Calculated properties

| Compound | Symmetry | System | Theory | Result | experimental value |
|---|---|---|---|---|---|
| rhombohedral Ga2O3 | R3m, no. 160 | biaxially strained by -1.5% in the (0001) plane | r2SCAN | lattice constant a 3.104 Å; lattice constant c 18.08 Å; density 6.191 g/cm³; mean distance to the nearest neighbour 1.930 Å; shortest distance from O to its first shell of neighbours 1.793 Å; longest distance from O to its first shell of neighbours 2.060 Å | unstrained Ga2O3 (α, R-3c): density 6.44 g/cm³ (X-ray density) |
| FrBiBr6 | R-3 | - | HSE06 | mean electron effective mass 0.87 electron masses | - |
| tetragonal In2Mg6Eu | P4/mmm, no. 123 | - | r2SCAN | volume 25.0 Å³ per atom | - |
| orthorhombic RuWTa | Amm2, no. 38 | - | PBEsol | formation energy -0.05 eV per atom | - |